Compound & Symmetry & Functional & Result \\
\hline
Sn$_{3}$TeS$_{2}$ & Immm & r²SCAN+rVV10 & (V$_{xx}$ − V$_{yy}$)/V$_{zz}$ at the Te site 0.10; (V$_{xx}$ − V$_{yy}$)/V$_{zz}$ at the S site 0.25 \\
Pt$_{5}$Rh$_{5}$W$_{2}$ & C2/m & r²SCAN & (V$_{xx}$ − V$_{yy}$)/V$_{zz}$ at the W site 0.12 \\
IrRh$_{4}$Ni & Cmc2$_{1}$ & r²SCAN & (V$_{xx}$ − V$_{yy}$)/V$_{zz}$ at the Ni site 0.65; iridium electric field gradient (V$_{zz}$) 2.68 ×10²¹ V/m²; (V$_{xx}$ − V$_{yy}$)/V$_{zz}$ at the Ir site 0.89 \\
PtNi$_{2}$CoSc$_{4}$ & R$\bar{3}$m & r²SCAN & (V$_{xx}$ − V$_{yy}$)/V$_{zz}$ at the Pt site 0.00 \\